First-principles data

Calculations on Hg5Mn2 in P4/mbm, no. 127 with r²SCAN yield a N(EF) including spin-orbit coupling of 0.35 per eV per atom.
With r2SCAN+rVV10, we obtain for GdSiI in P-3m1, no. 164 a N(EF) including spin-orbit coupling of 0.26 per eV per atom.
Calculations on Y3Pt3Al in Cmcm with r²SCAN yield a N(EF) including spin-orbit coupling of 0.49 per eV per atom and a spin-orbit-corrected cohesive energy E_coh of 5.70 eV per atom.
Calculations on Sn3Pd5Sr2 in Ibam, no. 72 with r²SCAN yield a N(EF) including spin-orbit coupling of 0.40 per eV per atom.
Calculations on Ru6Nb5Ta in Cmmm, no. 65 with r²SCAN yield a N(EF) including spin-orbit coupling of 0.88 per eV per atom and a spin-orbit-corrected cohesive energy E_coh of 6.59 eV per atom.
Calculations on Pt2Rh3Mo3 in Pmmm, no. 47 with r²SCAN yield a N(EF) including spin-orbit coupling of 0.77 per eV per atom.
Calculations on Cu3BiO4 in Pm-3n, no. 223 with r²SCAN yield a N(EF) including spin-orbit coupling of 0.34 per eV per atom.
Calculations on Am5LaN6 in C2/m, no. 12 with r²SCAN yield a N(EF) including spin-orbit coupling of 1.07 per eV per atom.
With r²SCAN, we obtain for CuRuCoTa in Pmmm, no. 47 a N(EF) including spin-orbit coupling of 0.41 per eV per atom and a spin-orbit-corrected cohesive energy E_coh of 5.66 eV per atom.
With r²SCAN, we obtain for SnIn3Au4 in I4/mmm, no. 139 a N(EF) including spin-orbit coupling of 0.37 per eV per atom.
With r²SCAN, we obtain for Zn2AgIr in P4/mmm, no. 123 a N(EF) including spin-orbit coupling of 0.26 per eV per atom.
With r²SCAN, we obtain for TiAuZn in P-6m2 a N(EF) including spin-orbit coupling of 0.57 per eV per atom.
With r²SCAN, we obtain for OsCeSi3 in I4mm, no. 107 a N(EF) including spin-orbit coupling of 0.57 per eV per atom.
Calculations on Al7Cu16Yb6 in Fm-3m, no. 225 with r²SCAN yield a N(EF) including spin-orbit coupling of 1.51 per eV per atom.
With r2SCAN+rVV10, we obtain for CaIn2Bi2 in Cmcm a N(EF) including spin-orbit coupling of 0.43 per eV per atom.
With r²SCAN, we obtain for V2W3Al in C2/m a N(EF) including spin-orbit coupling of 0.68 per eV per atom and a spin-orbit-corrected cohesive energy E_coh of 6.01 eV per atom.
Calculations on InAuLa in Pnma, no. 62 with r²SCAN yield a N(EF) including spin-orbit coupling of 0.76 per eV per atom.
Calculations on Rh2YSb in P21/m, no. 11 with r²SCAN yield a N(EF) including spin-orbit coupling of 0.46 per eV per atom.
With r²SCAN, we obtain for Y2PtGe6 in Cmce a N(EF) including spin-orbit coupling of 0.18 per eV per atom.
With r²SCAN, we obtain for Pt7Y3Si4 in C2/m, no. 12 a N(EF) including spin-orbit coupling of 0.34 per eV per atom and a spin-orbit-corrected cohesive energy E_coh of 5.93 eV per atom.
Calculations on NbHfCe2N5 in Cmc21, no. 36 with r²SCAN yield a N(EF) including spin-orbit coupling of 0.20 per eV per atom.
Calculations on Al2Pt3Sr3 in Pnma, no. 62 with r²SCAN yield a N(EF) including spin-orbit coupling of 0.30 per eV per atom.
Calculations on AgNi6W in P4/mmm, no. 123 with r²SCAN yield a N(EF) including spin-orbit coupling of 0.46 per eV per atom.
With r²SCAN, we obtain for Ir2RuW in Cmcm, no. 63 a N(EF) including spin-orbit coupling of 0.39 per eV per atom and a spin-orbit-corrected cohesive energy E_coh of 6.98 eV per atom.